compound & symmetry & system & theory & remark & result \\
\hline
SrBi$_2$O$_4$ & C2/m & pressurized to 1 GPa & r2SCAN+rVV10 & - & calculated E$_g$ (direct) 3.047 eV \\
Rh$_2$AgCu$_3$ & P4/mmm & - & hybrid DFT (HSE06) & doubtful & volume 13.7 Å^3/atom \\
Fe$_6$Ga$_2$N & Fm$\bar{3}$m & - & mTASK & - & total magnetic moment per atom 1.82 Bohr magnetons per atom \\
Cs$_2$PdH$_6$ & Fm$\bar{3}$m & - & SOGGA & - & direction-averaged hole mass m$_h$ (harmonic mean) 1.707 mₑ; G$_{Hill}$ 5.56 GPa; polycrystalline Young's modulus (Hill) 14.68 GPa; single-crystal elastic constant C11 20.83 GPa; single-crystal elastic constant C12 9.91 GPa \\